Calculated properties

[r²SCAN+rVV10 on rescaled rev-vdW-DF2 geometries] one indium atom incorporated on the silicon sublattice of CoSi2 at 1.9 Å below the Co/Si-terminated (110) face (remark: the same calculation in rev-vdW-DF2 missed its lab check on pure metals): E_subst for In replacing Si, with μ(In) = E(InH3, gas) − (3/2)E(H2, gas) and μ(Si) = E(solid Si) per atom = 0.02 eV, impurity segregation energy, E(this site) − E(same site type 3.8 Å deep) = 0.02 eV